At the r2SCAN+rVV10 level, the etch step NF3(g) → 2 F (each on 1 Zr) + F (on 2 Zr) + N (on 1 O), which forms NO, where the NO is held as a cation (NF3 breaking its N-F bond) on bare monoclinic ZrO2(-111) (1.33 nm² cell) shows a Bader charge of the reacting Zr atom in the activated complex of 2.65 e, a Bader charge of the reacting O atom in the activated complex of -1.17 e, a Bader charge of the reacting N atom in the activated complex of 0.87 e and a Bader charge of the reacting F atom in the activated complex of -0.48 e.